Relaxed structures from a DFT study of these cases:
- H2 adsorbed on TiN(111), with a full layer of O in the places of the next N, and H on one O in three, carrying the product of Ru(chd)(CO)3 → Ru(chd)(CO)2* + CO
- the reaction Ru(chd)(CO)2* + H2 → Ru(chd)(CO)2(H2) (which leaves the surface) on TiN(111), with a full layer of O in the places of the next N, and H on one O in three, carrying the product of Ru(chd)(CO)3 → Ru(chd)(CO)2* + CO
- the reaction Ru(chd)(CO)2* + H2 → RuH(chd)(CO)2* + H* (with that H on an atom that held the fragment) on TiN(111), with a full layer of O in the places of the next N, and H on one O in three, carrying the product of Ru(chd)(CO)3 → Ru(chd)(CO)2* + CO
- the reaction Ru(chd)(CO)2* + H2 → RuH(CO)2(chd·H)* (and then RuC8H10O2 leaves to the gas) on TiN(111), with a full layer of O in the places of the next N, and H on one O in three, carrying the product of Ru(chd)(CO)3 → Ru(chd)(CO)2* + CO
- the reaction Ru(chd)(CO)2* + H2 → Ru(chd)(CO)(H2)* + CO on TiN(111), with a full layer of O in the places of the next N, and H on one O in three, carrying the product of Ru(chd)(CO)3 → Ru(chd)(CO)2* + CO

They can include metastable forms and reference structures, such as a clean host or a free molecule. Learned potentials proposed many of the starting structures, and made any amorphous part.

A slab (C7H14N36O25RuTi48), relaxed in r2SCAN+rVV10 with the first 48 atoms held:
131
Lattice="10.3475 0 0 -5.1737 8.9612 0 0 0 30" pbc="T T F"
O 1.725 0 6
O 6.898 0 6
O -0.862 1.494 6
O 4.311 1.494 6
O 1.725 2.987 6
O 6.898 2.987 6
O -0.862 4.481 6
O 4.311 4.481 6
O -3.449 5.974 6
O 1.725 5.974 6
O -0.862 7.468 6
O 4.312 7.468 6
Ti 3.449 0 6.95
Ti 8.623 0 6.95
Ti 0.862 1.494 6.95
Ti 6.036 1.494 6.95
Ti -1.725 2.987 6.95
Ti 3.449 2.987 6.95
Ti 0.862 4.481 6.95
Ti 6.036 4.481 6.95
Ti -1.725 5.974 6.95
Ti 3.449 5.974 6.95
Ti -4.311 7.468 6.95
Ti 0.862 7.468 6.95
N 0 0 8.169
N 5.174 0 8.169
N 2.587 1.494 8.169
N 7.761 1.494 8.169
N 0 2.987 8.169
N 5.174 2.987 8.169
N -2.587 4.481 8.169
N 2.587 4.481 8.169
N 0 5.974 8.169
N 5.174 5.974 8.169
N -2.587 7.468 8.169
N 2.587 7.468 8.169
Ti 1.725 0 9.389
Ti 6.898 0 9.389
Ti -0.862 1.494 9.389
Ti 4.311 1.494 9.389
Ti 1.725 2.987 9.389
Ti 6.898 2.987 9.389
Ti -0.862 4.481 9.389
Ti 4.311 4.481 9.389
Ti -3.449 5.974 9.389
Ti 1.725 5.974 9.389
Ti -0.862 7.468 9.389
Ti 4.312 7.468 9.389
N 0.862 1.497 10.612
N 6.033 1.497 10.612
N -1.72 2.985 10.611
N 3.453 2.988 10.614
N 0.86 4.477 10.612
N 6.032 4.476 10.612
N -1.727 5.976 10.613
N 3.445 5.977 10.613
N -4.308 7.467 10.611
N 0.865 7.467 10.612
N -1.726 8.958 10.612
N 3.446 8.957 10.611
Ti 5.175 0 11.837
Ti 2.585 1.494 11.835
Ti 7.758 1.493 11.829
Ti 0.001 2.987 11.849
Ti 2.585 4.478 11.841
Ti 7.759 4.473 11.833
Ti 0 5.975 11.833
Ti 5.171 5.972 11.831
Ti -2.585 7.467 11.844
Ti 5.171 8.96 11.828
Ti 5.176 2.984 11.854
Ti 2.586 7.47 11.851
N -0.856 1.503 13.058
N 4.314 1.503 13.071
N 1.711 2.988 13.073
N 6.884 2.985 13.065
N -0.853 4.469 13.065
N 4.315 4.471 13.072
N -3.444 5.982 13.062
N 1.727 5.98 13.074
N -0.876 7.467 13.067
N 4.299 7.46 13.061
N 1.728 8.949 13.064
N -3.44 8.951 13.065
Ti 8.659 0.055 14.226
Ti 0.903 1.429 14.246
Ti 6.075 1.43 14.239
Ti 8.549 2.983 14.235
Ti 6.072 4.551 14.25
Ti -1.687 5.902 14.245
Ti 5.957 7.469 14.241
Ti 3.495 0.067 14.258
Ti 3.37 2.985 14.259
Ti 0.899 4.543 14.269
Ti 3.486 5.907 14.263
Ti 0.783 7.462 14.253
O 7.76 4.478 15.241
O -5.168 8.959 15.242
O 2.583 1.486 15.27
O 7.776 1.478 15.328
O 2.586 4.479 15.27
O -0.008 5.973 15.266
O 5.175 5.98 15.264
O 0.003 8.958 15.266
O -0.019 2.975 15.383
O 5.181 2.987 15.38
O -2.591 7.459 15.38
O 2.579 7.48 15.371
H -0.209 2.903 16.333
H 5.244 2.98 16.344
H -2.605 7.415 16.342
H 2.616 7.66 16.326
H 4.319 7.947 17.217
H 6.506 0.409 17.418
H 0.417 1.06 17.541
Ru 7.884 1.51 17.65
H 6.168 1.141 17.72
C 7.359 3.294 17.829
C 3.965 8.605 18.007
O 7.052 4.373 18.115
C -0.446 0.838 18.158
H 2.74 7.119 18.965
C -0.942 1.751 19.124
H -0.468 2.712 19.293
C 3.449 7.9 19.251
H 4.286 7.383 19.735
C 8.172 1.357 19.751
C 2.8 8.895 20.223
H 1.728 8.703 20.312
H 7.692 2.109 20.372
H 3.215 8.78 21.232

A slab (C7H14N36O25RuTi48), relaxed in r2SCAN+rVV10 with the first 48 atoms held:
131
Lattice="10.3475 0 0 -5.1737 8.9612 0 0 0 30" pbc="T T F"
O 1.725 0 6
O 6.898 0 6
O -0.862 1.494 6
O 4.312 1.494 6
O 1.725 2.987 6
O 6.898 2.987 6
O -0.862 4.481 6
O 4.312 4.481 6
O -3.449 5.974 6
O 1.725 5.974 6
O -0.862 7.468 6
O 4.312 7.468 6
Ti 3.449 0 6.95
Ti 8.623 0 6.95
Ti 0.862 1.494 6.95
Ti 6.036 1.494 6.95
Ti -1.725 2.987 6.95
Ti 3.449 2.987 6.95
Ti 0.862 4.481 6.95
Ti 6.036 4.481 6.95
Ti -1.725 5.974 6.95
Ti 3.449 5.974 6.95
Ti -4.312 7.468 6.95
Ti 0.862 7.468 6.95
N 0 0 8.169
N 5.174 0 8.169
N 2.587 1.494 8.169
N 7.761 1.494 8.169
N 0 2.987 8.169
N 5.174 2.987 8.169
N -2.587 4.481 8.169
N 2.587 4.481 8.169
N 0 5.974 8.169
N 5.174 5.974 8.169
N -2.587 7.468 8.169
N 2.587 7.468 8.169
Ti 1.725 0 9.389
Ti 6.898 0 9.389
Ti -0.862 1.494 9.389
Ti 4.312 1.494 9.389
Ti 1.725 2.987 9.389
Ti 6.898 2.987 9.389
Ti -0.862 4.481 9.389
Ti 4.312 4.481 9.389
Ti -3.449 5.974 9.389
Ti 1.725 5.974 9.389
Ti -0.862 7.468 9.389
Ti 4.312 7.468 9.389
N 0.862 1.498 10.611
N 6.034 1.497 10.613
N -1.72 2.986 10.611
N 3.455 2.988 10.613
N 0.86 4.477 10.612
N 6.033 4.476 10.612
N -1.727 5.975 10.613
N 3.446 5.977 10.613
N -4.308 7.467 10.611
N 0.865 7.467 10.612
N -1.726 8.958 10.612
N 3.446 8.957 10.611
Ti 5.175 0 11.836
Ti 10.345 0 11.828
Ti 2.586 1.494 11.833
Ti 7.759 1.494 11.832
Ti 0 2.987 11.85
Ti 2.584 4.479 11.838
Ti 7.758 4.473 11.836
Ti 0 5.975 11.833
Ti 5.172 5.972 11.831
Ti -2.586 7.467 11.845
Ti 5.177 2.984 11.856
Ti 2.586 7.47 11.85
N -0.856 1.504 13.061
N 4.315 1.502 13.07
N 1.711 2.987 13.069
N 6.885 2.985 13.07
N -0.855 4.469 13.066
N 4.315 4.472 13.072
N -3.444 5.981 13.064
N 1.729 5.983 13.071
N -0.875 7.467 13.068
N 4.299 7.46 13.06
N -3.44 8.95 13.063
N 1.728 8.95 13.065
Ti 8.661 0.053 14.226
Ti 0.903 1.427 14.24
Ti 6.075 1.431 14.242
Ti 8.547 2.983 14.243
Ti -1.687 5.901 14.247
Ti 5.957 7.466 14.24
Ti 3.494 0.068 14.256
Ti 3.367 2.984 14.255
Ti 0.9 4.546 14.259
Ti 6.073 4.549 14.256
Ti 3.484 5.907 14.264
Ti 0.785 7.462 14.255
O -5.168 8.954 15.241
O 2.582 1.487 15.268
O 7.783 1.473 15.327
O 2.584 4.478 15.267
O 7.762 4.477 15.254
O -0.006 5.972 15.265
O 5.174 5.979 15.263
O 0 8.956 15.265
O -0.012 2.984 15.383
O 5.167 2.986 15.372
O -2.591 7.462 15.379
O 2.578 7.483 15.372
H -0.12 2.979 16.343
H 5.199 2.992 16.338
H -2.604 7.431 16.342
H 2.611 7.673 16.327
H 6.313 0.487 17.27
H 4.279 7.841 17.314
H 0.296 0.996 17.35
Ru 7.764 1.396 17.681
C 6.993 3.07 17.843
C 9.861 0.811 18.077
O 6.529 4.11 18.075
C 3.951 8.556 18.066
H 6.352 0.614 18.156
C -0.909 1.812 18.982
H -0.427 2.781 19.039
H 2.688 7.23 19.186
C 3.495 7.941 19.378
C 8.272 1.438 19.745
H 4.317 7.354 19.803
H 7.821 2.223 20.346
C 8.214 0.061 20.372
H 2.019 8.832 20.711
H 8.842 0.047 21.272

A slab (C8H14N36O26RuTi48), relaxed in r2SCAN+rVV10 with the first 48 atoms held:
133
Lattice="10.3475 0 0 -5.1737 8.9612 0 0 0 30" pbc="T T F"
O 1.725 0 6
O 6.898 0 6
O -0.862 1.494 6
O 4.311 1.494 6
O 1.725 2.987 6
O 6.898 2.987 6
O -0.862 4.481 6
O 4.311 4.481 6
O -3.449 5.974 6
O 1.725 5.974 6
O -0.862 7.468 6
O 4.312 7.468 6
Ti 3.449 0 6.95
Ti 8.623 0 6.95
Ti 0.862 1.494 6.95
Ti 6.036 1.494 6.95
Ti -1.725 2.987 6.95
Ti 3.449 2.987 6.95
Ti 0.862 4.481 6.95
Ti 6.036 4.481 6.95
Ti -1.725 5.974 6.95
Ti 3.449 5.974 6.95
Ti -4.311 7.468 6.95
Ti 0.862 7.468 6.95
N 0 0 8.169
N 5.174 0 8.169
N 2.587 1.494 8.169
N 7.761 1.494 8.169
N 0 2.987 8.169
N 5.174 2.987 8.169
N -2.587 4.481 8.169
N 2.587 4.481 8.169
N 0 5.974 8.169
N 5.174 5.974 8.169
N -2.587 7.468 8.169
N 2.587 7.468 8.169
Ti 1.725 0 9.389
Ti 6.898 0 9.389
Ti -0.862 1.494 9.389
Ti 4.311 1.494 9.389
Ti 1.725 2.987 9.389
Ti 6.898 2.987 9.389
Ti -0.862 4.481 9.389
Ti 4.311 4.481 9.389
Ti -3.449 5.974 9.389
Ti 1.725 5.974 9.389
Ti -0.862 7.468 9.389
Ti 4.312 7.468 9.389
N 0.861 1.497 10.611
N 6.034 1.498 10.613
N -1.721 2.986 10.612
N 3.455 2.987 10.613
N 0.86 4.476 10.611
N 6.033 4.476 10.612
N -1.728 5.975 10.613
N 3.447 5.977 10.612
N -4.308 7.467 10.611
N 0.865 7.467 10.612
N -1.726 8.957 10.612
N 3.446 8.958 10.611
Ti 5.176 0.001 11.833
Ti 10.346 0 11.83
Ti 2.585 1.494 11.831
Ti 7.759 1.495 11.833
Ti 2.584 4.479 11.835
Ti 7.757 4.473 11.839
Ti 0 5.974 11.83
Ti 5.173 5.973 11.833
Ti -2.586 7.465 11.844
Ti 2.586 7.469 11.849
Ti -0.001 2.987 11.85
Ti 5.178 2.984 11.855
N -0.857 1.504 13.062
N 4.315 1.502 13.068
N 1.71 2.987 13.066
N 6.884 2.984 13.072
N -0.856 4.468 13.066
N 4.316 4.472 13.071
N -3.444 5.981 13.066
N 1.73 5.983 13.069
N -0.876 7.466 13.065
N 4.301 7.459 13.062
N -3.441 8.949 13.063
N 1.728 8.951 13.064
Ti 8.661 0.052 14.227
Ti 0.903 1.427 14.241
Ti 6.076 1.429 14.247
Ti 3.367 2.984 14.25
Ti 8.549 2.982 14.245
Ti -1.689 5.901 14.248
Ti 5.959 7.464 14.245
Ti 3.491 0.068 14.253
Ti 0.9 4.545 14.254
Ti 6.074 4.548 14.257
Ti 3.484 5.906 14.265
Ti 0.784 7.462 14.251
O -5.168 8.956 15.241
O -0.002 8.956 15.249
O 2.582 1.487 15.265
O 7.783 1.468 15.333
O 2.584 4.477 15.265
O 7.761 4.475 15.26
O -0.003 5.973 15.261
O 5.173 5.978 15.266
O -0.009 2.987 15.385
O 5.162 2.987 15.373
O -2.584 7.464 15.382
O 2.576 7.481 15.37
H -0.09 3.005 16.347
H 5.154 3.008 16.338
H -2.56 7.449 16.346
H 2.586 7.675 16.325
H 4.329 7.822 17.275
H 0.346 0.99 17.373
H -0.613 5.334 17.597
Ru 7.769 1.311 17.694
C 6.195 0.303 17.895
C 6.951 2.98 17.87
C -0.44 0.779 18.089
O 6.405 3.976 18.093
H -1.047 5.011 18.11
C 4.006 8.513 18.051
O 0.123 8.646 18.274
C -0.886 1.746 19.009
H -0.425 2.723 19.092
H 2.822 7.11 19.163
C 3.589 7.863 19.359
C 8.287 1.336 19.753
H 4.448 7.322 19.772
H 7.817 2.103 20.362
C 3.079 8.911 20.359
H 2.055 8.685 20.665
H 3.683 8.902 21.274

A slab (C8H14N36O26RuTi48), relaxed in r2SCAN+rVV10 with the first 48 atoms held:
133
Lattice="10.3475 0 0 -5.1737 8.9612 0 0 0 30" pbc="T T F"
O 1.725 0 6
O 6.898 0 6
O -0.862 1.494 6
O 4.311 1.494 6
O 1.725 2.987 6
O 6.898 2.987 6
O -0.862 4.481 6
O 4.311 4.481 6
O -3.449 5.974 6
O 1.725 5.974 6
O -0.862 7.468 6
O 4.312 7.468 6
Ti 3.449 0 6.95
Ti 8.623 0 6.95
Ti 0.862 1.494 6.95
Ti 6.036 1.494 6.95
Ti -1.725 2.987 6.95
Ti 3.449 2.987 6.95
Ti 0.862 4.481 6.95
Ti 6.036 4.481 6.95
Ti -1.725 5.974 6.95
Ti 3.449 5.974 6.95
Ti -4.311 7.468 6.95
Ti 0.862 7.468 6.95
N 0 0 8.169
N 5.174 0 8.169
N 2.587 1.494 8.169
N 7.761 1.494 8.169
N 0 2.987 8.169
N 5.174 2.987 8.169
N -2.587 4.481 8.169
N 2.587 4.481 8.169
N 0 5.974 8.169
N 5.174 5.974 8.169
N -2.587 7.468 8.169
N 2.587 7.468 8.169
Ti 1.725 0 9.389
Ti 6.898 0 9.389
Ti -0.862 1.494 9.389
Ti 4.311 1.494 9.389
Ti 1.725 2.987 9.389
Ti 6.898 2.987 9.389
Ti -0.862 4.481 9.389
Ti 4.311 4.481 9.389
Ti -3.449 5.974 9.389
Ti 1.725 5.974 9.389
Ti -0.862 7.468 9.389
Ti 4.312 7.468 9.389
N 0.861 1.497 10.611
N 6.034 1.498 10.613
N -1.721 2.986 10.612
N 3.455 2.987 10.613
N 0.86 4.476 10.612
N 6.032 4.476 10.612
N -1.728 5.975 10.613
N 3.446 5.977 10.613
N -4.308 7.467 10.612
N 0.865 7.467 10.612
N -1.726 8.957 10.612
N 3.445 8.958 10.611
Ti 5.176 0.001 11.834
Ti 10.345 0 11.83
Ti 2.585 1.493 11.83
Ti 7.759 1.495 11.833
Ti 0 2.987 11.849
Ti 2.584 4.479 11.836
Ti 7.757 4.473 11.837
Ti 0 5.974 11.831
Ti 5.172 5.972 11.834
Ti -2.586 7.466 11.845
Ti 2.586 7.47 11.85
Ti 5.177 2.985 11.855
N -0.857 1.503 13.061
N 4.315 1.502 13.067
N 1.71 2.987 13.066
N 6.883 2.985 13.072
N -0.855 4.469 13.065
N 4.316 4.473 13.072
N -3.444 5.98 13.067
N 1.729 5.984 13.07
N -0.876 7.466 13.066
N 4.3 7.459 13.062
N -3.441 8.949 13.062
N 1.728 8.951 13.065
Ti 8.662 0.052 14.227
Ti 0.904 1.428 14.239
Ti 6.076 1.429 14.247
Ti 3.369 2.985 14.248
Ti 8.55 2.983 14.24
Ti -1.688 5.901 14.249
Ti 5.958 7.465 14.245
Ti 3.491 0.068 14.253
Ti 0.9 4.547 14.257
Ti 6.074 4.547 14.26
Ti 3.484 5.906 14.266
Ti 0.783 7.462 14.253
O -5.168 8.956 15.242
O 2.582 1.487 15.267
O 7.784 1.474 15.33
O -2.585 4.475 15.257
O 2.583 4.477 15.264
O -0.005 5.971 15.263
O 5.173 5.978 15.266
O -0.002 8.957 15.252
O -0.009 2.986 15.381
O 5.163 2.982 15.373
O -2.586 7.465 15.381
O 2.575 7.483 15.373
H -0.101 2.987 16.342
H 5.133 2.968 16.339
H -2.566 7.451 16.345
H 2.579 7.666 16.329
H 0.352 1.02 17.347
H 4.288 7.881 17.31
Ru 7.781 1.412 17.679
H 3.445 2.429 17.725
C 7.018 3.112 17.841
C 6.185 0.446 17.914
C -0.436 0.848 18.072
H 3.677 3.04 18.084
O 6.527 4.128 18.091
C 3.983 8.597 18.07
O 0.102 8.818 18.313
C -0.855 1.849 18.968
H -0.375 2.82 19.021
H 2.774 7.253 19.227
C 3.563 7.989 19.397
C 8.317 1.482 19.731
H 4.412 7.436 19.817
H 7.868 2.274 20.325
C 8.263 0.113 20.376
H 2.066 8.879 20.702
H 8.88 0.117 21.282

A slab (C8H12N36O26RuTi48), relaxed in r2SCAN+rVV10 with the first 48 atoms held:
131
Lattice="10.3475 0 0 -5.1737 8.9612 0 0 0 30" pbc="T T F"
O 1.725 0 6
O 6.898 0 6
O -0.862 1.494 6
O 4.311 1.494 6
O 1.725 2.987 6
O 6.898 2.987 6
O -0.862 4.481 6
O 4.311 4.481 6
O -3.449 5.974 6
O 1.725 5.974 6
O -0.862 7.468 6
O 4.312 7.468 6
Ti 3.449 0 6.95
Ti 8.623 0 6.95
Ti 0.862 1.494 6.95
Ti 6.036 1.494 6.95
Ti -1.725 2.987 6.95
Ti 3.449 2.987 6.95
Ti 0.862 4.481 6.95
Ti 6.036 4.481 6.95
Ti -1.725 5.974 6.95
Ti 3.449 5.974 6.95
Ti -4.311 7.468 6.95
Ti 0.862 7.468 6.95
N 0 0 8.169
N 5.174 0 8.169
N 2.587 1.494 8.169
N 7.761 1.494 8.169
N 0 2.987 8.169
N 5.174 2.987 8.169
N -2.587 4.481 8.169
N 2.587 4.481 8.169
N 0 5.974 8.169
N 5.174 5.974 8.169
N -2.587 7.468 8.169
N 2.587 7.468 8.169
Ti 1.725 0 9.389
Ti 6.898 0 9.389
Ti -0.862 1.494 9.389
Ti 4.311 1.494 9.389
Ti 1.725 2.987 9.389
Ti 6.898 2.987 9.389
Ti -0.862 4.481 9.389
Ti 4.311 4.481 9.389
Ti -3.449 5.974 9.389
Ti 1.725 5.974 9.389
Ti -0.862 7.468 9.389
Ti 4.312 7.468 9.389
N 0.861 1.497 10.611
N 6.034 1.498 10.613
N -1.721 2.986 10.612
N 3.455 2.987 10.613
N 0.86 4.476 10.612
N 6.032 4.476 10.612
N -1.728 5.975 10.613
N 3.446 5.977 10.613
N -4.308 7.467 10.611
N 0.865 7.466 10.612
N -1.726 8.957 10.612
N 3.446 8.957 10.611
Ti 5.176 0.001 11.834
Ti 10.345 0 11.83
Ti 2.585 1.493 11.83
Ti 7.759 1.495 11.833
Ti -0.001 2.986 11.85
Ti 2.585 4.479 11.836
Ti 7.757 4.473 11.838
Ti -0.001 5.974 11.831
Ti 5.172 5.972 11.834
Ti -2.587 7.466 11.845
Ti 2.586 7.469 11.85
Ti 5.177 2.985 11.855
N -0.857 1.503 13.062
N 4.315 1.503 13.067
N 1.71 2.987 13.066
N 6.884 2.985 13.071
N -0.855 4.469 13.065
N 4.316 4.472 13.072
N -3.444 5.981 13.067
N 1.73 5.983 13.07
N -0.876 7.466 13.065
N 4.3 7.46 13.063
N -3.441 8.949 13.063
N 1.728 8.951 13.064
Ti 8.661 0.053 14.228
Ti 0.903 1.427 14.24
Ti 6.076 1.428 14.245
Ti 8.549 2.983 14.241
Ti -1.688 5.901 14.249
Ti 5.958 7.465 14.246
Ti 3.491 0.068 14.253
Ti 3.367 2.985 14.251
Ti 0.9 4.547 14.255
Ti 6.074 4.548 14.258
Ti 3.484 5.906 14.266
Ti 0.783 7.461 14.252
O -5.169 8.957 15.244
O 2.582 1.487 15.266
O 7.782 1.475 15.331
O 2.583 4.477 15.265
O 7.762 4.475 15.258
O -0.005 5.971 15.263
O 5.173 5.978 15.266
O -0.001 8.956 15.25
O -0.009 2.986 15.381
O 5.163 2.983 15.373
O -2.585 7.465 15.381
O 2.574 7.483 15.373
H -0.092 2.99 16.343
H 5.169 2.97 16.338
H -2.564 7.454 16.345
H 2.575 7.667 16.329
H 4.278 7.889 17.31
H 0.333 1.031 17.359
Ru 7.76 1.413 17.679
C 6.997 3.114 17.841
C 6.163 0.447 17.908
C -0.458 0.855 18.08
O 6.508 4.131 18.093
C 3.966 8.601 18.071
O 0.078 8.818 18.299
C -0.885 1.85 18.979
H -0.408 2.822 19.038
H 2.756 7.249 19.217
C 3.542 7.987 19.394
C 8.286 1.477 19.736
H 4.39 7.434 19.814
H 7.831 2.265 20.33
C 8.235 0.105 20.376
H 2.038 8.866 20.699
H 8.851 0.108 21.283

A slab (C8H12N36O26RuTi48), relaxed in r2SCAN+rVV10 with the first 48 atoms held:
131
Lattice="10.3475 0 0 -5.1737 8.9612 0 0 0 30" pbc="T T F"
O 1.725 0 6
O 6.898 0 6
O -0.862 1.494 6
O 4.311 1.494 6
O 1.725 2.987 6
O 6.898 2.987 6
O -0.862 4.481 6
O 4.311 4.481 6
O -3.449 5.974 6
O 1.725 5.974 6
O -0.862 7.468 6
O 4.312 7.468 6
Ti 3.449 0 6.95
Ti 8.623 0 6.95
Ti 0.862 1.494 6.95
Ti 6.036 1.494 6.95
Ti -1.725 2.987 6.95
Ti 3.449 2.987 6.95
Ti 0.862 4.481 6.95
Ti 6.036 4.481 6.95
Ti -1.725 5.974 6.95
Ti 3.449 5.974 6.95
Ti -4.311 7.468 6.95
Ti 0.862 7.468 6.95
N 0 0 8.169
N 5.174 0 8.169
N 2.587 1.494 8.169
N 7.761 1.494 8.169
N 0 2.987 8.169
N 5.174 2.987 8.169
N -2.587 4.481 8.169
N 2.587 4.481 8.169
N 0 5.974 8.169
N 5.174 5.974 8.169
N -2.587 7.468 8.169
N 2.587 7.468 8.169
Ti 1.725 0 9.389
Ti 6.898 0 9.389
Ti -0.862 1.494 9.389
Ti 4.311 1.494 9.389
Ti 1.725 2.987 9.389
Ti 6.898 2.987 9.389
Ti -0.862 4.481 9.389
Ti 4.311 4.481 9.389
Ti -3.449 5.974 9.389
Ti 1.725 5.974 9.389
Ti -0.862 7.468 9.389
Ti 4.312 7.468 9.389
N 0.861 1.498 10.611
N 6.034 1.498 10.613
N -1.721 2.986 10.612
N 3.455 2.988 10.613
N 0.86 4.476 10.612
N 6.033 4.476 10.612
N -1.727 5.975 10.613
N 3.446 5.978 10.613
N -4.308 7.467 10.611
N 0.865 7.467 10.612
N -1.726 8.957 10.612
N 3.445 8.958 10.611
Ti 5.176 0.001 11.836
Ti 10.345 0 11.828
Ti 2.586 1.494 11.83
Ti 7.759 1.495 11.833
Ti -0.001 2.986 11.849
Ti 2.584 4.48 11.835
Ti 7.757 4.473 11.838
Ti 0 5.975 11.831
Ti 5.173 5.973 11.832
Ti -2.586 7.465 11.845
Ti 2.586 7.469 11.85
Ti 5.178 2.984 11.856
N -0.857 1.503 13.061
N 4.316 1.503 13.068
N 1.71 2.987 13.065
N 6.884 2.984 13.072
N -0.856 4.469 13.066
N 4.315 4.473 13.071
N -3.443 5.981 13.066
N 1.73 5.984 13.07
N -0.875 7.465 13.067
N 4.301 7.459 13.061
N -3.441 8.949 13.062
N 1.728 8.951 13.066
Ti 8.661 0.051 14.226
Ti 0.903 1.427 14.238
Ti 6.076 1.429 14.249
Ti 3.367 2.983 14.249
Ti 8.548 2.982 14.244
Ti -1.688 5.901 14.25
Ti 5.959 7.464 14.244
Ti 3.492 0.068 14.253
Ti 0.901 4.546 14.256
Ti 6.075 4.547 14.255
Ti 3.485 5.906 14.265
Ti 0.783 7.461 14.255
O -5.167 8.956 15.24
O 2.581 1.488 15.265
O 7.786 1.47 15.333
O 2.585 4.477 15.265
O 7.761 4.474 15.261
O -0.004 5.971 15.264
O 5.173 5.979 15.266
O -0.002 8.956 15.253
O -0.009 2.985 15.381
O 5.16 2.989 15.372
O -2.585 7.465 15.381
O 2.579 7.481 15.373
H -0.094 2.985 16.343
H 5.148 3.027 16.336
H -2.564 7.455 16.345
H 2.589 7.663 16.329
H 0.374 1.039 17.348
H 4.371 7.862 17.29
Ru 7.794 1.339 17.692
C 6.944 2.993 17.85
C 6.236 0.309 17.913
C -0.405 0.834 18.073
O 6.375 3.979 18.059
C 4.054 8.56 18.061
O 0.176 8.641 18.3
C -0.854 1.811 18.983
H -0.402 2.795 19.047
H 2.896 7.162 19.207
C 3.656 7.927 19.382
C 8.331 1.401 19.743
H 4.525 7.403 19.796
H 7.859 2.172 20.346
C 8.318 0.023 20.372
H 2.126 8.753 20.691
H 8.931 0.036 21.281
